compound	symmetry	theory	remark	result
C₇H₅O₂Cl	P1̄	r2SCAN+rVV10	-	single-crystal elastic constant C44 15.3 GPa; single-crystal elastic constant C55 6.6 GPa; single-crystal elastic constant C66 7.0 GPa; single-crystal elastic constant C14 -0.4 GPa; single-crystal elastic constant C15 0.2 GPa; single-crystal elastic constant C16 0.5 GPa
Co2 Ge3 Sm3	Cmcm	r²SCAN	-	average Bader volume of Sm 19.4 Å^3; average Bader volume of Co 16.5 Å^3; average Bader volume of Ge 23.2 Å^3
Ti4Ru3Cu	Pmmm	r²SCAN	-	N(E_F) 0.62 per eV per atom
Bi2 Mg1 O6 Ti1	P4mm	r²SCAN	-	energy above hull (E_hull) 63 meV atom⁻¹; cohesive energy 5.00 eV/atom; theoretical density 7.32 g/cm^3; SOC-corrected formation energy -2.107 eV/atom
L21 ErAu₂In	-	r²SCAN	-	enthalpy of formation -0.79 eV/atom
C₄H₆F₄O₂	P2₁/c	r2SCAN+rVV10	-	closest H–O contact distance 0.99 Å; closest C–H contact distance 1.09 Å; closest C–F contact distance 1.36 Å
Al1 W3	Cmcm	r²SCAN	-	ρλ along the worst axis 42.8 ×10⁻¹⁶ Ω m²
Ti3Bi2	R-3m	r²SCAN	-	shortest Ti–Ti bond length 2.82 Å; closest Ti–Bi contact distance 2.92 Å
Ca1 Co2 O4	Pnma	r2SCAN with spin–orbit coupling	-	spin splitting ΔE_VB 0.00 meV; VB spin-splitting coefficient α 0.00 eV Å; conduction-band spin splitting Δ_c 0.00 meV; conduction-band spin-splitting coefficient α 0.00 eV Å
Cs3 Cu1 F9 Hg2	C2/m	HSE06	-	calculated lowest direct bandgap 3.03 eV; calculated band gap including spin-orbit coupling 2.64 eV
Rb3AcSc2Te6	C2/m	r2SCAN+rVV10	-	electric field gradient V_zz at Sc 0.111 ×10²¹ V/m²; η_Q(Sc) 0.12; magnitude of the Sc quadrupole coupling constant 0.592 MHz; highest Sc NQR frequency 0.127 MHz; electric field gradient V_zz at Ac 8.48 ×10²¹ V/m²; η_Q(Ac) 0.13
S1 Sn1 Zr3	Pnma	r²SCAN	-	enthalpy of formation -1.08 eV/atom
F6 Fe1 Yb1	R3̄	r2SCAN+U	-	net magnetization 0.50 μB/atom
Ga1 Li1 O4 Pd1	Imma	r²SCAN	-	Pugh's ductility index (B/G) 1.90; speed of longitudinal sound waves 6.38 km s⁻¹; shear wave velocity 3.55 km s⁻¹; average elastic wave velocity v_m 3.95 km s⁻¹; characteristic Debye temperature Θ 537 K; minimum lattice contribution to the thermal conductivity 1.6 W m-1 K-1
hexagonal Ti₅Si₃	-	r²SCAN	-	plasma frequency ω_p 2.58 eV; rms electron group velocity at E_F 2.88 ×10⁵ m/s; ρ_0λ product 21.8 ×10⁻¹⁶ Ω m²; minimum unscreened plasma frequency 2.26 eV; largest principal plasma frequency 3.13 eV; product of resistivity and electron mean free path along the most favourable axis 16.0 ×10⁻¹⁶ Ω m²
Ca1 F6 K1 Pu1	P3̄1c	r2SCAN+U	-	energy above hull (E_hull) 139 meV atom⁻¹; theoretical density 4.28 g/cm^3
Ga1 In1 S1 Se1	P3̄m1	r2SCAN+rVV10	-	calculated E_g 1.27 eV
La5 Pt2 Si2	Cmce	r²SCAN	elastically unstable	theoretical density 7.72 g/cm^3
Cu2 O10 Pt1 Ra3 Y2	C2/m	r²SCAN	-	energy separation to the next valence band of the same spin 0.09 eV
F1 In1 S4 Sb2	C2/m	r2SCAN+rVV10	-	pressure coefficient of the band gap dE_g/dP -93.1 meV/GPa; calculated band-gap deformation potential dE_g/d ln V 2.30 eV; bulk modulus B 24.7 GPa
CuAs10	P-1	r2SCAN+rVV10	-	enthalpy of formation 0.00 eV/atom
Ag6 Al1 Ba2 Mg1	R3̄m	r²SCAN	-	unscreened intraband plasma energy 3.60 eV; minimum unscreened plasma energy over polarizations 2.83 eV; position of the lowest plasmon resonance 7.70 eV; −ε′/ε″ (633 nm) 1.2; fraction of incident sunlight absorbed by an opaque specimen 33 %; T_lum (film thickness 10 nm) 44 %
Rb3Ac3PaSe8	R-3m	r2SCAN+rVV10	-	saturation magnetization 0.021 T
C₁₄H₂₁NO	P2₁	r2SCAN+rVV10	-	DOS effective mass m_d* of the conduction band 23 m₀; electron effective density of states (Nc) at 300 K 2.7e+21 cm^-3; energy separation between the two lowest conduction bands 0.00 eV; effective hole mass 24 m₀; density-of-states mass m_d* for holes 17 m₀; hole effective density of states (Nv) at 300 K 1.8e+21 cm^-3